DFT results

[PBEsol+DMFT] Co5PdAl6 in Cmmm: largest lasting moment of a d shell in the paramagnet = 0.277 μB, largest instantaneous moment of a d shell = 1.343 μB, mass enhancement of the quasiparticles = 1.519
[PET-OMAD-S+D3(BJ) (machine-learned potential)] BeS3TeZn3 in Amm2, No. 38: formation energy = -0.74 eV per atom
[optB88-vdW] Cl2HfI4Zr in C2, No. 5, (001) biaxial strain, ε = -1%: volume = 32.6 Å³ per atom
[DFT-PBEsol] CsKSnF6 in P312, on the lattice of CsTlSnF6: calculated band gap = 5.42 eV
[SevenNet-l3i5 (machine-learned potential)] Ca4RhGa3 intermetallic in Pmm2, No. 25: volume = 25.9 Å³ per atom
[HSE06@PBE] NaGaO2 in P63/mmc: calculated band gap = 2.69 eV
[DFT-PBEsol] titanium oxide (Ti4O5) in I4/m, No. 87, (100) biaxial strain, ε = -1%: volume = 9.7 Å³ per atom
[r²SCAN+rVV10] SiSe (silicon monoselenide) in F-43m, No. 216: density = 3.177 g/cm³, mean distance to the nearest neighbour = 2.629 Å, lattice constant a = 6.071 Å, shortest distance from Si to another atom = 2.629 Å